Simulation summary

## Co(CO)4_ad → Co(CO)3_ad + CO_ad on Cl-precovered CoSi2(111) (Si-term., 8.1 Cl_ad/nm²), lateral cell area: 1.12 nm²
harmonic transition-state theory on RPBE//rev-vdW-DF2 results
remark: the surface itself rearranges; may be too fast, as any rise to the separated fragments isn't counted; the reactant is unbound in this method, so this means little
log10 of the forward rate constant in s⁻¹ (200 °C): -0.8
log10 of the forward rate constant in s⁻¹ (300 °C): 1.7
log10 of the forward rate constant in s⁻¹ (400 °C): 3.5

## gaseous RuO(OOH)F3
PBE0-D3(BJ)//ωB97X-D3(BJ) results
energy of the triplet relative to the singlet: 33.5 kJ/mol

## amorphous In-Ga oxide (In:Ga = 1:5), O atom (neighbours Ga at 1.86 Å (which has 4 O), Ga at 1.88 Å (4 O), Ga at 1.96 Å (3 O); 2.9 Å from the defect) at an O vacancy (charge 0; the missing O was bonded to 3 Ga; nearest metals Ga at 1.4 Å, Ga at 1.5 Å, Ga at 2.3 Å, Ga at 2.7 Å and Ga at 3.4 Å), 1 eV broadening, energy scale calibrated to ZnO's measured peak
r2SCAN with a full core hole results
remark: not checked against measurements; a learned potential made the glass; includes a lasting rearrangement of the glass
peak cross-section of the O K-edge absorption (1st of 3 peaks): 1.42 Mb
peak cross-section of the O K-edge absorption (2nd of 3 peaks): 1.08 Mb
peak cross-section of the O K-edge absorption (3rd of 3 peaks): 0.40 Mb

## SiO2 on the polar faces of GaN, N atom (bonded to 1 H at 1.01 Å and 3 Ga at 1.93 to 1.95 Å; bonded to the added H; 0.9 Å into the GaN from the interface at the N face (000-1) of GaN) at interstitial H (charge +1; 0.1 Å into the amorphous SiO2 from the interface at the N face (000-1) of GaN) in a stack
HSE06 ΔSCF results
remark: atoms' shifts narrowly missed their lab check; one small model of the interface
core-level N 1s binding-energy shift (relative to the same atom without the defect): 0.62 eV

## unsupported 8-cation-layer Hf0.5Zr0.5O2 (110) slab cleaved from the monoclinic P21/c phase, alternating planes of hafnium and zirconium, uptake of 1 NH3 per 38 Å² cell on each face
PBEsol on r2SCAN+rVV10 geometries results
remark: not checked against measurements
surface energy (mean of both faces, relative to the crystal and free NH3 at 0 K): 0.84 J/m²
energy relative to the bulk monoclinic (P21/c) phase and free NH3 at 0 K: 250.4 meV per cation
energy of the crystal that it was cut from relative to the bulk monoclinic (P21/c) phase: 0.1 meV per cation
energy change from the bare film (per NH3 taken up, negative if favorable): -1.456 eV

## I-doped InGaZnO4 (R3m, 1.56% of O sites, 7.7×10²⁰ cm⁻³), Ga–Zn layer-segregated crystal, periodically repeated neutral dopant, site next to 1 Ga and 3 Zn, fixed undoped r2SCAN cell, no spin–orbit coupling
TASK on r2SCAN geometries results
remark: the same calculation in HSE06 missed its lab check
calculated change in the band gap (undoped host with as many electrons in jellium): -0.023 eV
rise of the absorption edge (undoped host with as many electrons in jellium): 0.906 eV
optical effective mass (undoped host with as many electrons in jellium): 0.399 m_e
unscreened plasma energy (undoped host with as many electrons in jellium): 1.63 eV

## Mo at the Σ9 (114)[1-10] symmetric tilt grain boundary in bcc W, substituting for W, 2.35 solute atoms per nm²
PBEsol + Landauer transport results
remark: the same calculation in r2SCAN missed its lab check on pure metals' clean boundaries; may not be converged
specific resistance added to the clean boundary's: 0.010 fΩ m²
specific resistance: 1.24 fΩ m²
mean electron reflection probability: 54.1 %
Landauer conductance per area: 0.4374 ×10¹⁵ S/m²

## a single B adatom on Ir(100)
r2SCAN+rVV10 results
distance to the nearest Ir atom (at its lowest site): 2.09 Å
height above the clean surface's outermost atom (at its lowest site): 0.78 Å
Bader charge (at its lowest site): 0.23 e
magnitude of its Hirshfeld spin moment (at its lowest site): 0.00 μB

## beta-silicon nitride, phosphorus on the silicon site next to titanium on the silicon site, lowest-energy structure taken separately for each charge
r²SCAN results
remark: not checked against measurements
relaxation volume (charge +1, Fermi level at the valence band top): 3.8 Å³
relaxation volume (charge +1, Fermi level at the conduction band bottom): 6.1 Å³
slope of the formation energy with tensile biaxial strain in the (001) plane (charge +1, Fermi level at the valence band top): -39 meV/%
slope of the formation energy with tensile strain under uniaxial stress along [100] (charge +1, Fermi level at the valence band top, minimum over orientations): -33 meV/%
slope of the formation energy with tensile strain under uniaxial stress along [100] (charge +1, Fermi level at the valence band top, maximum over orientations): 4 meV/%

## RC for the gas-phase protolysis VOCl3 + HN(CH3)2 → VO(N(CH3)2)Cl2 + HCl, total electron spin 0
ωB97M-V//ωB97X-D3(BJ) results
remark: not checked against measurements
enthalpy at 298 K relative to the separated reactants: -79.3 kJ/mol

## TS1 (In(OH)2(H2O)-NH2 + HCl, In–N cleavage, InN cluster model, aq.), 3 further explicit waters, etchant at 1 mol/L, its parts already together, a path on which the metal first binds the new group; at this point: In-Cl forms
B3LYP-D4/C-PCM results
magnitude of the imaginary frequency: 46 cm-1
In-Cl distance (forming bond): 2.946 Å
angle between the forming bond and the bond to the leaving group: 144 degrees

## theta-alumina, nitrogen on the oxygen site next to interstitial hydrogen, charge -1, spin 1/2, on the O site with 3 Al at a mean 1.83 Å, about Cs symmetry, nucleus: O with 3 Al at 1.78 Å, 2.93 Å from the atom with the most spin
r2SCAN on HSE06 geometries results
remark: this charge is never the stable one; in a test radical the isotropic part was over 25% off the all-electron value
isotropic ¹⁷O hyperfine coupling a: -126 MHz
axial ¹⁷O hyperfine coupling b (A∥ = a + 2b): -8.91 MHz